{"formula": "Ga1 In1 O4 Pb1", "sg": "Imma", "xc": "MACE-MPA-0+D3(BJ) (machine-learned potential)", "bulk modulus B0 [GPa]": 110}
{"formula": "Ag4Al3", "sg": "I4/mmm", "xc": "PET-OMat-S (machine-learned potential)", "formation energy per atom [eV per atom]": -0.06}
{"formula": "Ca1 Pd7", "sg": "Fm-3m", "xc": "BEEF-vdW", "density of states within about 0.4 eV of the Fermi energy [states/eV per atom]": 1.237}
{"formula": "Ag2 Ca1 S4 Sn1", "sg": "I-42m", "case": "neutral S on the Sn site, 32-site supercell, all Δμ = 0 relative to the elemental phases", "xc": "HSE06", "remark": "doubtful: it includes the strain energy of another functional's geometry", "energy of formation [eV]": 4.10}
{"formula": "Ba1 Li1 P1", "sg": "P6_3/mmc", "xc": "HSE06", "theoretical largest spacing between adjacent energy levels near the Fermi level [eV]": 1.701, "theoretical energy separation between the highest filled and lowest empty states [eV]": 1.701}
{"formula": "O1 Ti1 Zr1", "sg": "P3m1", "xc": "HISS+SOC", "volume [A^3/atom]": 13.8}
{"formula": "Co1 Cr1 Hf1", "sg": "Amm2", "xc": "TM", "density of states within about 0.4 eV of the Fermi energy [states/eV per atom]": 1.099}
{"formula": "In2 La1 Pd3", "sg": "P6_3/mmc", "case": "Cd-for-In substitution, 6.25% Cd-doped", "xc": "HSE06", "density of states within about 0.4 eV of the Fermi energy [states/eV per atom]": 0.415}
{"formula": "CsH2I", "sg": "Pmmn", "xc": "GGA-PBEsol", "extinction coefficient at 193 nm": 1.182, "mean clamped-ion dielectric constant": 2.950, "mean long-wavelength refractive index": 1.718}
{"formula": "Cu2 In1 Sn1 (001)", "sg": "Pmmn", "case": "thickness t = 7.1 Å", "xc": "LDA", "remark": "doubtful: it includes the strain energy of another functional's geometry", "γ_surf [J/m2]": 0.98}
{"formula": "Al3 Ta2 (100)", "sg": "Fdd2", "case": "thickness t = 9.1 Å", "xc": "BEEF-vdW", "density of states within about 0.2 eV of the Fermi energy [states/eV per atom]": 0.411}
{"formula": "B1 Mg3 N3 (110)", "sg": "P4/mmm", "case": "thickness t = 10.9 Å", "xc": "HSE06", "ionisation energy [eV]": 4.26}
{"formula": "As4 Ga5 In1 P2", "sg": "Pmm2", "case": "neutral Ga vacancy (site 4 of 5), 24-atom supercell", "xc": "GGA-PBEsol", "mean radial shift ⟨Δr⟩ of the defect's first neighbours (negative if inward) [Å]": -0.242, "displacement d_max of the most displaced host atom [Å]": 0.386}
{"formula": "Bi1 O1 S1 (100)", "sg": "I4/mmm", "case": "thickness t = 3.9 Å", "xc": "HSE06", "theoretical band-gap energy [eV]": 2.55}
{"formula": "MnCr2SnO6", "sg": "R3", "xc": "r²SCAN0", "theoretical largest spacing between adjacent energy levels near the Fermi level [eV]": 4.491, "theoretical energy separation between the highest filled and lowest empty states [eV]": 4.491, "maximum local spin moment [Bohr magnetons]": 4.381}
{"formula": "Ga2 Ru3 V3 (11-20)", "sg": "R3m", "case": "thickness t = 6.3 Å", "xc": "r²SCAN", "average nearest-neighbor distance [Å]": 2.482, "z_max − z_min of the slab's atomic positions [Å]": 4.906, "closest atom–atom distance [Å]": 2.439}
{"formula": "In2AlGa3As4Sb2", "sg": "P1", "xc": "PET-OMAD-S (machine-learned potential)", "volume [A^3/atom]": 26.4}
{"formula": "Ag1 Au1 Ti4", "sg": "P4/mmm", "xc": "r²SCAN", "density of states within about 0.4 eV of the Fermi energy [states/eV per atom]": 0.681}
{"formula": "H4 Na2 Pd1 (100)", "sg": "I4/mmm", "case": "thickness t = 13.1 Å", "xc": "GGA-PBEsol", "ionisation energy [eV]": 5.71}
{"formula": "As3 Te4 Y8 Zn1", "sg": "R-3m", "case": "Al-for-As substitution, 1-in-6 replacement", "xc": "LDA", "remark": "doubtful: it includes the strain energy of another functional's geometry", "substitution energy [eV]": 3.44}
{"formula": "Mg2 Se3 Te1 Zn2", "sg": "Cm", "case": "neutral Zn vacancy (next to 4 Se), 32-site supercell, all Δμ = 0 relative to the elemental phases", "xc": "SevenNet-0+D3(BJ) (machine-learned potential)", "energy of formation [eV]": 2.31}
{"formula": "Ba1 Ir1 P1", "sg": "P2_13", "case": "C-for-P substitution, 1-in-16 replacement", "xc": "HSE06", "density of states within about 0.4 eV of the Fermi energy [states/eV per atom]": 0.289}
{"formula": "Ba3 O6 Sb1", "sg": "R-3", "case": "Si-for-Sb substitution, 1-in-4 replacement", "xc": "r²SCAN", "cell parameter a [Å]": 6.338, "lattice constant c [Å]": 14.75, "doped-site bond distance d_avg, averaged over the 6 nearest neighbours [Å]": 1.773, "per-atom volume change ΔV/V0 [%]": -2.374}
{"formula": "ScBi3O6", "sg": "P21/c", "case": "(010) surface, 12.3 Å film", "xc": "HSE12s", "remark": "doubtful: the cell may not be fully relaxed", "electron affinity [eV]": 2.81}